First-principles data

compound & space group & case & method & result \\
\hline
Ti$_{6}$SeO$_{5}$ & P$\bar{6}$2m, hexagonal & ε$_{biax}$ = +2% in the (10$\bar{1}$0) plane, all other strains zero & GGA-PBEsol & lowest optical-branch frequency at the BZ center (negative for an imaginary mode) 147.1 cm⁻¹ \\
AlZnAsS & R3m, rhombohedral & ε$_{biax}$ = +3% in the (10$\bar{1}$0) plane, all other strains zero & r2SCAN meta-GGA & E$_{strain}$ 20.34 meV/atom; ⟨σ$_{∥}$⟩ (tension positive) 4.787 GPa \\